{"compound": "Zr2AlIn", "space_group": "I4/mmm", "method": "PBEsol", "elastic Debye temperature [K]": 341.8}
{"compound": "ScZrIn", "space_group": "I4mm", "method": "PBEsol", "elastic Debye temperature [K]": 303.9}
{"compound": "Sr4CaS5", "space_group": "I4/mmm", "method": "PBEsol", "elastic Debye temperature [K]": 353.7}
{"compound": "CaMgTe2", "space_group": "R-3m", "method": "r²SCAN", "elastic Debye temperature [K]": 262.6}
{"compound": "CdZn3SeTeS2", "space_group": "Pmm2", "method": "HSE06", "elastic Debye temperature [K]": 262.4}
{"compound": "TaNb2Co2Mo", "space_group": "Cmmm", "method": "PBEsol", "elastic Debye temperature [K]": 342.0}
{"compound": "ScAgGa", "space_group": "P-6m2", "method": "HSE06", "elastic Debye temperature [K]": 352.0}
{"compound": "Al3P2N", "space_group": "I-4m2", "method": "LDA", "elastic Debye temperature [K]": 614.6}
{"compound": "GdSH", "space_group": "P63/mmc", "method": "r²SCAN", "elastic Debye temperature [K]": 424.4}
{"compound": "MnBeGeSiAs4", "space_group": "I-4", "method": "SevenNet-l3i5 (machine-learned potential)", "elastic Debye temperature [K]": 270.3}
{"compound": "Mg4S2SeTe", "space_group": "Cm", "method": "r²SCAN", "elastic Debye temperature [K]": 404.1}
{"compound": "CaAl2As2", "space_group": "R-3m", "method": "r²SCAN", "elastic Debye temperature [K]": 411.1}
{"compound": "MgZn4Se3Te2", "space_group": "R3m", "method": "PBEsol", "elastic Debye temperature [K]": 236.7}
{"compound": "Pt2AgGa", "space_group": "P4/mmm", "method": "HSE06", "elastic Debye temperature [K]": 261.3}
{"compound": "CsAlSi", "space_group": "P-6m2", "method": "GAM", "elastic Debye temperature [K]": 264.2}
{"compound": "K2AuP", "space_group": "Cmcm", "method": "LDA", "elastic Debye temperature [K]": 187.3}
{"compound": "BaPb3Ga4O10", "space_group": "P1", "method": "PBEsol", "elastic Debye temperature [K]": 267.8}
{"compound": "LiZr3", "space_group": "Pmmn", "method": "PBEsol", "elastic Debye temperature [K]": 273.5}
{"compound": "Be2CdZnTe4", "space_group": "I-4", "method": "PBEsol", "elastic Debye temperature [K]": 245.8}
{"compound": "LaHgHfAs3", "space_group": "P21/m", "method": "PET-OMat-S (machine-learned potential)", "elastic Debye temperature [K]": 214.9}
{"compound": "Ca3MgPSbI2", "space_group": "Pm", "method": "PBEsol", "elastic Debye temperature [K]": 231.4, "hole mass (harmonic mean over directions) [m_e]": 0.468}
{"compound": "Cs2CaMgSb2", "space_group": "P-4m2", "method": "PBEsol", "elastic Debye temperature [K]": 158.7}
{"compound": "NiSiGe", "space_group": "F-43m", "method": "PBEsol", "elastic Debye temperature [K]": 359.4}
{"compound": "Zr4PdAu", "space_group": "Cmmm", "method": "HSE06", "elastic Debye temperature [K]": 298.1}